Calculated properties

| Compound | Functional | Remark | Result |
|---|---|---|---|
| Ge–Se glass (33 at.% Ge and 67 at.% Se) | r2SCAN with HSE06's shift | a learned potential made the glass; this method failed a lab check: Tauc gap, between like materials | theoretical E_Tauc 1.39 eV |
| Si-B-O-N glass (cation ratio Si:B = 54:46, N/(N+O) = 0.25) | r2SCAN with HSE06's shift | a learned potential made the glass | theoretical E_Tauc 5.56 eV; n(633 nm) 1.564 |
| HfSiZrAlOx glass (Hf:Si:Zr:Al = 48:25:17:10) | r2SCAN with HSE06's shift | a learned potential made the glass | theoretical E_Tauc 5.59 eV; n(633 nm) 1.906 |
| Sb–Te glass (57 at.% Sb and 43 at.% Te) | r2SCAN with HSE06's shift | a learned potential made the glass; this method failed a lab check: Tauc gap, between like materials | theoretical E_Tauc 0.371 eV |
| TaHfScOx glass (Ta:Hf:Sc = 60:31:9) | r2SCAN with HSE06's shift | a learned potential made the glass | theoretical E_Tauc 4.80 eV; n(633 nm) 2.072 |
| Hf-Al-O-N glass (cation ratio Hf:Al = 53:47, N/(N+O) = 0.2) | r2SCAN with HSE06's shift | a learned potential made the glass | theoretical E_Tauc 4.18 eV; n(633 nm) 2.061 |
| hafnium germanium silicon oxide glass (Hf0.62Ge0.31Si0.07O2) | r2SCAN with HSE06's shift | a learned potential made the glass | theoretical E_Tauc 5.33 eV; n(633 nm) 1.933 |
| hafnium zirconium aluminum oxide glass (Zr/(Hf+Zr+Al) = 0.11, Al/(Hf+Zr+Al) = 0.05) | r2SCAN with HSE06's shift | a learned potential made the glass | theoretical E_Tauc 5.32 eV; n(633 nm) 2.107 |